We ran r²SCAN on a Sb-on-Si substitution (site 4 of 4) in IrPt3Si4 [Pm] (1 in 16) (remark: doubtful: it includes the strain energy of another functional's geometry) and found that its substitution energy E_sub is 1.9 eV. When Pb substituting for Al in TiNb4AlC2 [P-6m2] (1 in 4) is calculated with SevenNet-l3i5 (machine-learned potential), the substitution energy E_sub is 0.9 eV. We ran PBEsol on a Mn-on-Fe substitution in LiFeP [P4/nmm] (1 in 8) and found that its substitution energy E_sub is 0.3 eV. When a Ga-on-Zn substitution in hexagonal ZnIn2S4 [P63mc] (1 in 6) is calculated with PET-OMat-S (machine-learned potential) (remark: doubtful: it includes the strain energy of another functional's geometry), the substitution energy E_sub is -0.4 eV. We ran PBEsol on Sn substituting for Ta in TaVO5 [Pnma] (1 in 4) (remark: doubtful) and found that its substitution energy E_sub is 6.7 eV. When Zn substituting for Mg in MgAl3 [Cmmm] (1 in 8) is calculated with PET-OMAD-S (machine-learned potential), the substitution energy E_sub is 0.1 eV. We ran revTPSS on a Zn substitutional in Al [Fm-3m] (1 in 27) (remark: doubtful: it includes the strain energy of another functional's geometry) and found that its substitution energy E_sub is 0.0 eV. We ran r²SCAN on a Zr-on-Ta substitution (6-fold site) in Ti3Ta3Al2C4 [P-3m1] (1 in 12) and found that its substitution energy E_sub is 0.0 eV.